{"compound": "gadolinium hafnate", "space_group": "No. 227", "method": "r2SCAN meta-GGA", "atomic volume [Å³ per atom]": 13}
{"compound": "triberyllium diphosphide", "space_group": "No. 113", "expt.": "Be3P2 (Mn2O3 type, Ia-3): density 2.234 g/cm³", "method": "r2SCAN+rVV10", "calculated density [g/cm³]": 2.33, "ΔE vs. competing phases [meV/atom]": 6, "cohesive energy [eV/atom]": 4.08}